Within DFT (r2SCAN), an O atom (bonded to 3 Ga; 3.82 Å from the defect) at interstitial H (charge -1; as H on metal; nearest metals Zn at 1.7 Å, In at 1.8 Å, In at 2.8 Å, Ga at 3.3 Å and Zn at 3.5 Å) in InGaZnO4 quenched into the amorphous state at 3 K ps⁻¹ (remark: such values missed their lab check; a learned potential made the glass; usually not the lowest form at this charge) is found to have a C_Q(¹⁷O) of 4.23 MHz and a quadrupole asymmetry parameter η of 0.58.